First-principles data

[r2SCAN+rVV10] a-Zr₀.₅₅Nb₀.₂₅Al₀.₂O₂.₀₂ (remark: a learned potential made the glass; this method failed its lab check; its conductivities tend to be low): 600 K thermal conductivity by the Allen-Feldman (AF) method = 1.19 W/(m K)
[r2SCAN+rVV10] amorphous Si56Zr23B21 oxide (remark: a learned potential made the glass; this method failed its lab check; its conductivities tend to be low): harmonic Allen-Feldman heat conductivity at 300 K = 0.678 W/(m K), thermal diffusivity D at T = 300 K = 0.375 mm²/s
[r2SCAN with HSE06's shift] a-Hf₀.₅₅Ta₀.₃₈Si₀.₀₇O₂.₁₉ (remark: a learned potential made the glass): calculated Tauc-plot optical bandgap = 4.954 eV, refractive index at 633 nm = 2.055
[DFT (r2SCAN)] amorphous ZrO2, La on Zr's site, mean over sites (remark: the same calculation in HSE06 failed its lab check; a learned potential made the glass): (0/1-) CTL above the VBM = 0.36 eV
[hybrid DFT (HSE06)] amorphous lanthanum-oxygen (40 at.% La and 60 at.% O), vacancy on the O site (VO), mean of the individual site values (remark: this method missed its lab check; a learned potential made the glass; only 3 of 11 sites gave a value): Et − EV, vertical transition 0 → -1 = 4.71 eV, vertical CTL (0 → -1) depth from the CBM = 0.04 eV
[hybrid DFT (HSE06)] amorphous aluminum-oxygen (40 at.% Al and 60 at.% O), Gd substitutional on Al (GdAl) (remark: this method failed its lab check; a learned potential made the glass; the carrier often lies away from the defect; often metastable): standard deviation over sites of the 0/-1 transition level above the valence band edge = 0.33 eV
[r2SCAN+rVV10] a-Bi₀.₅₈Al₀.₃₄Nb₀.₀₈O₁.₅₈ (remark: a learned potential made the glass): ρ = 6.752 g/cm³, Young's modulus of elasticity = 60.897 GPa, ⟨CN_cation⟩ = 4.820, average bond length d_avg = 2.100 Å, ΔEf = -2.102 eV/atom
[r2SCAN+rVV10] amorphous tin indium zinc oxide (In/(Sn+In+Zn) = 0.39, Zn/(Sn+In+Zn) = 0.2) (remark: a learned potential made the glass): ρ = 6.586 g/cm³, Young's modulus of elasticity = 109.927 GPa, ⟨CN_cation⟩ = 5.451, average bond length d_avg = 2.092 Å, ΔEf = -1.747 eV/atom